Formula & Space group & System & Method & Remark & Result \\
\hline
rhombohedral CsNaPb2Te3 & R3m & - & r2SCAN meta-GGA & - & net magnetic moment μ 0.00 μ_B/atom \\
monoclinic NaLa2O2(PO4) & C2 & - & r2SCAN+rVV10 & - & net magnetic moment μ 0.00 μ_B/atom \\
trigonal MgBe2V2O8 & P-3 & - & HSE06 hybrid DFT & - & computed direct gap E_g^dir 5.03 eV \\
tetragonal Li2AlSn & P4/mmm & - & r2SCAN meta-GGA & - & volume per atom 18.2 Å3/atom \\
rhombohedral GaAl2 & R-3m & - & a learned potential, which relaxed it where DFT didn't & - & volume from machine-learning force field relaxation without DFT refinement 16.84 Å3/atom; formation energy after relaxation with a machine-learned potential only 0.010 eV atom⁻¹; energy relative to competing phases after MLIP-only relaxation 10 meV/atom \\
orthorhombic Pt2TeCl2 & Ibam & - & DFT (PBE) & - & ρ 6.73 g/cm^3; signed distance to the hull of all other phases (positive above) -17 meV/atom; cohesion energy 3.69 eV atom⁻¹ \\
In2Si2O7 & C2/m & - & HSE06 hybrid DFT & - & computed energy band gap 4.75 eV \\
triclinic LiInI & P-1 & - & r2SCAN+rVV10 & - & net magnetic moment μ 0.00 μ_B/atom \\
LaAcNi4P4 & Cmmm & - & r2SCAN meta-GGA & - & formation enthalpy -1.02 eV atom⁻¹ \\
K2LiCoCl6 & P-3m1 & - & HSE06 hybrid DFT & - & computed energy band gap 3.30 eV \\
YVGe3 & P63/mmc & - & DFT (PBE) & - & ω_p,min over all directions 2.44 eV; maximum plasma frequency over all directions 2.80 eV; RMS Fermi velocity v_F,rms 3.63 10⁵ m/s; resistivity × mean free path (ρλ) 29.3 10⁻¹⁶ Ω m²; resistivity–mean free path product along the most favorable axis 24.4 10⁻¹⁶ Ω m²; (ρλ)_max (worst axis) 32.6 10⁻¹⁶ Ω m² \\
trigonal LiGaF3 & P-31m & temperature: 300 & r2SCAN meta-GGA & - & LTC in the direction of easiest heat flow at 300 K from the phonon Boltzmann equation at the r2SCAN level 4.06 W/(m·K); smallest principal value of the lattice thermal conductivity tensor at 300 K from the Boltzmann transport equation with r²SCAN 3.99 W/(m·K); highest-to-lowest directional ratio of lattice thermal conductivity κ_l at 300 K obtained by solving the BTE with r2SCAN force constants 1.02; average lattice thermal conductivity κ_L at 300 K without isotope scattering (Boltzmann transport equation, r2SCAN) 4.02 W/(m·K); average phonon broadening relative to mode frequency at 300 K from the BTE with the r2SCAN functional 5.1 %; fractional contribution of intermode tunnelling to κ_ph at T = 300 K from the phonon Boltzmann equation in r2SCAN 7 % \\
orthorhombic Hg4As2ICl & Pmma & - & r2SCAN+D4 & - & ρ 7.16 g/cm^3; signed distance to the hull of all other phases (positive above) 31 meV/atom \\
orthorhombic CsBiHgSe3 & Cmcm & gap: own, wavelength: 2000, thickness: 500 & r2SCAN+rVV10 with independent particles and r2SCAN+rVV10's gap, where absorption reaches 1 per μm & by direct transitions alone, 0.16 eV above the indirect gap & E(α = 1 μm⁻¹) 1.57 eV \\
orthorhombic Ba2Sc2O5 & Pbam & - & r2SCAN meta-GGA & - & net magnetic moment μ 0.00 μ_B/atom \\
cubic RbTl3Br4 & Pm-3m & - & r2SCAN meta-GGA & - & E_B of the lowest-lying exciton with ionic screening included 0.0789 eV; radius of the lowest-energy exciton including ionic screening 11.6 Å; phonon-screening-induced relative reduction in E_b of the lowest exciton 52 %; energy below which phonons contribute 90% of the ionic screening 15 meV; E_b(direct exciton)/ħω(highest polar phonons) 5.20 \\